DFT results

InGaZnO4 in the amorphous state, O atom (neighbours Ga at 1.81 Å (which has 4 O), In at 2.12 Å (6 O), In at 2.32 Å (6 O)), non-defective cell, melt-quench realization 5, spectrum broadened by 1 eV, photon energies calibrated using the experimental ZnO peak / r2SCAN with a full core hole (remark: such values missed their lab check; a learned potential made the glass) / peak energy of the O K-edge absorption (5th of 5 peaks): 545.1 eV